Simulation summary

r2SCAN predicts that Be₂MnO₃ (beryllium manganese oxide) (No. 44) has a ρ_calc of 3.97 g/cm^3, a decomposition energy ΔEd (compound minus competing phases) of 84 meV per atom and an E_coh per atom of 5.76 eV atom⁻¹.

r2SCAN predicts that BaB2C2 (I4/mcm) has a ρ_calc of 4.57 g/cm^3 and a decomposition energy ΔEd (compound minus competing phases) of 7 meV per atom.

r2SCAN gives SmMnB2 (Pnma) a ρ_calc of 7.32 g/cm^3, a decomposition energy ΔEd (compound minus competing phases) of 82 meV per atom and an electronic DOS g(EF) of 0.34 per eV per atom.

r2SCAN gives CsAuSb (cesium gold antimonide) (No. 64) a ρ_calc of 6.38 g/cm^3, a decomposition energy ΔEd (compound minus competing phases) of -34 meV per atom and an E_coh per atom of 2.78 eV atom⁻¹.

r2SCAN+U predicts that ZnMnO2 (Pna21) has a ρ_calc of 5.03 g/cm^3 and a decomposition energy ΔEd (compound minus competing phases) of 8 meV per atom.

rev-vdW-DF2 predicts that LiErS₂ (lithium erbium sulfide) (No. 186) has a ρ_calc of 5.01 g/cm^3 and a decomposition energy ΔEd (compound minus competing phases) of 23 meV per atom.

r2SCAN predicts that Rb₂TcBr₆ (rubidium technetium bromide) (No. 225) has a ρ_calc of 4.20 g/cm^3, a decomposition energy ΔEd (compound minus competing phases) of -109 meV per atom and an E_coh per atom of 3.07 eV atom⁻¹.

r2SCAN+rVV10 gives Rb₂LiInI₆ (rubidium lithium indium iodide) (No. 79) a ρ_calc of 4.47 g/cm^3, a decomposition energy ΔEd (compound minus competing phases) of 30 meV per atom and an E_coh per atom of 2.65 eV atom⁻¹.

r2SCAN+rVV10 predicts that GaLiP₂S₆ (No. 149) has a ρ_calc of 2.77 g/cm^3, a decomposition energy ΔEd (compound minus competing phases) of 34 meV per atom and an E_coh per atom of 3.63 eV atom⁻¹.

PBE gives B2 HgCa a ρ_calc of 7.29 g/cm^3, a decomposition energy ΔEd (compound minus competing phases) of -87 meV per atom, an E_coh per atom of 1.61 eV atom⁻¹ and an electronic DOS g(EF) of 0.60 per eV per atom.

r2SCAN gives ScNi₄Hg intermetallic (No. 216) a ρ_calc of 10.05 g/cm^3, a decomposition energy ΔEd (compound minus competing phases) of -46 meV per atom, an E_coh per atom of 4.17 eV atom⁻¹ and an electronic DOS g(EF) of 0.61 per eV per atom.

r2SCAN gives Ba2FeRuO6 (Fm-3m) a ρ_calc of 6.79 g/cm^3, a decomposition energy ΔEd (compound minus competing phases) of -11 meV per atom and an E_coh per atom of 5.40 eV atom⁻¹.

r2SCAN+D4 predicts that Au₁₂Se₂S₅ (No. 3) has a ρ_calc of 9.33 g/cm^3 and a decomposition energy ΔEd (compound minus competing phases) of 53 meV per atom.

PBE predicts that LiPbF₃ (lithium lead fluoride) (No. 221) has a ρ_calc of 7.42 g/cm^3, a decomposition energy ΔEd (compound minus competing phases) of 66 meV per atom and an E_coh per atom of 4.14 eV atom⁻¹.

In experiments on CaSO4 (Cmcm), the cohesive energy is 2887.8 kJ/mol (298.15 K, enthalpy of atomisation at 298 K). In experiments on CaSO4 (anhydrite, Cmcm), the density is 2.95 g/cm³ (298 K). r2SCAN predicts that CaSO₄ (No. 160) has a ρ_calc of 2.93 g/cm^3, a decomposition energy ΔEd (compound minus competing phases) of 120 meV per atom and an E_coh per atom of 5.01 eV atom⁻¹.

PBE gives Ni₂Mn₃O₈ (nickel manganese oxide) (No. 2) a ρ_calc of 5.41 g/cm^3, a decomposition energy ΔEd (compound minus competing phases) of 22 meV per atom and an E_coh per atom of 4.95 eV atom⁻¹.